DFT results

MnFeGa$_2$F$_{10}$ (C2/m), under biaxial strain of +3% in the (001) plane by r²SCAN -> magnetic moment per atom 0.64 μ_B/atom
Ni3In (Pm-3m) by rSCAN -> magnetic moment per atom 0.22 μ_B/atom
MnFePtNi (P4mm) by GGA-PBE (remark: doubtful) -> magnetic moment per atom 0.00 μ_B/atom
CoRuGeSi (Pmm2), on the lattice of CoNiGeSi by LAK -> magnetic moment per atom 0.28 μ_B/atom
L10 NiFe, +1.6% [001] uniaxial strain, lateral dimensions fixed by GGA-PBE -> magnetic moment per atom 1.64 μ_B/atom; vs measured: unstrained Fe0.5Ni0.5 (alloy, Fm-3m): saturation moment per atom = 1.56 μB (single crystal, 300 K, disordered, volume magnetization)
Bi$_2$TiCoO$_6$ (Fm$\bar{3}$m) by DFT-LDA -> magnetic moment per atom 0.05 μ_B/atom
Mn$_2$SO$_4$ (Pnma) by PBE+U -> magnetic moment per atom 0.00 μ_B/atom
Mn$_3$CuZn$_4$ (Im$\bar{3}$m), under biaxial strain of -3% in the (111) plane by GGA-PBE -> magnetic moment per atom 0.00 μ_B/atom
PbFeO$_2$ (P4/mmm) by r²SCAN -> magnetic moment per atom 0.93 μ_B/atom
Rb$_4$NaFeO$_4$ (Pmmn) by PBE+U -> magnetic moment per atom 0.50 μ_B/atom
TiSi$_2$ (Fm$\bar{3}$m) by GGA-PBE -> magnetic moment per atom 0.12 μ_B/atom
C14 Laves phase NbFe2 (P63/mmc), +2% biaxial strain in the (0001) plane by GGA-PBEsol -> magnetic moment per atom 0.81 μ_B/atom
CoPdCu (P$\bar{3}$m1) by LDA (VWN) -> magnetic moment per atom 0.61 μ_B/atom
Mn$_2$OS (R$\bar{3}$m), magnetic moments reversed on every other (10$\bar{1}$1) plane by DFT-LDA -> magnetic moment per atom 0.00 μ_B/atom
Au$_2$CoGeO$_4$ (Pc) by r²SCAN -> magnetic moment per atom 0.00 μ_B/atom
VBN$_2$ (P$\bar{6}$m2) by GGA-PBE (remark: not the ground state) -> magnetic moment per atom 0.45 μ_B/atom
PdCo (P$\bar{3}$m1) by GGA-PBEsol -> magnetic moment per atom 1.04 μ_B/atom; vs measured: PdCo (Fm-3m): saturation moment per atom = 1.16 μB (extrapolated to 0 K and infinite field, magnetic induction)
AgInCr$_4$Se$_8$ (F$\bar{4}$3m), under biaxial strain of -2.25% in the (111) plane by r²SCAN -> magnetic moment per atom 0.86 μ_B/atom
FeNiN (P4/mmm), under biaxial strain of +1.5% in the (001) plane by r²SCAN -> magnetic moment per atom 0.98 μ_B/atom
Ti$_3$Mn$_3$Sn$_2$ (P$\bar{6}$m2) by AM05 -> magnetic moment per atom 0.51 μ_B/atom
MnFeGe (P6$_3$/mmc), under biaxial strain of -1% in the (0001) plane by LAK -> magnetic moment per atom 1.79 μ_B/atom
NaMn$_4$O$_8$ (C2/m) by PBE+U -> magnetic moment per atom 1.00 μ_B/atom
Hf$_2$CoPd$_3$Si$_4$ (C222) by GGA-PBE -> magnetic moment per atom 0.08 μ_B/atom
Co$_4$FePt$_3$ (I4/mmm), under biaxial strain of +3% in the (001) plane by AM05 -> magnetic moment per atom 1.37 μ_B/atom
kagome LuMn$_6$Sn$_6$ (P6/mmm), moments aligned ferromagnetically by DFT-LDA -> magnetic moment per atom 0.96 μ_B/atom
MnFePd$_3$Ni$_3$ (Amm2) by GGA-PBE -> magnetic moment per atom 1.20 μ_B/atom
CoAl (R-3m), C2/m order by DFT-LDA -> magnetic moment per atom 0.40 μ_B/atom
CaNiSi2O6 (C2/c) by GGA-PBE -> magnetic moment per atom 0.20 μ_B/atom
GeReS$_2$Se$_2$ (P3m1), same cell size and shape as SnReS$_2$Se$_2$ by DFT-LDA -> magnetic moment per atom 0.12 μ_B/atom
Mn2AlF9 (C2/c) by r²SCAN -> magnetic moment per atom 0.67 μ_B/atom
Co$_2$PtPd (Pmmm) by revPBE -> magnetic moment per atom 1.13 μ_B/atom
VNbO$_4$ (P2$_1$) by DFT-LDA -> magnetic moment per atom 0.33 μ_B/atom